| Formula | System | Functional | Remark | Log10 of the rate constant of crossing the barrier in s⁻¹ (from the adsorbed state, 300 °C) | Log10 of the rate constant of crossing the barrier in s⁻¹ (from the adsorbed state, 400 °C) |
|---|---|---|---|---|---|
| α-cristobalite SiO2(101) with 4.9 single silanols per nm² | reaction O-SiH3* + MeNH2 → O-SiH2(NHMe)* + H2 (co-reactant's ligand exchange; following O-H* + SiH3(NiPr2) → O-SiH3* + HNiPr2; the grafted Si is bonded to one O of the surface), 1.63 nm² cell | transition-state theory on HSE06-D3(BJ)//r2SCAN+rVV10 with a ωB97M-V cluster correction | r2SCAN+rVV10 missed its lab check on barriers; a higher saddle may lie on the way | -2.2 | -0.4 |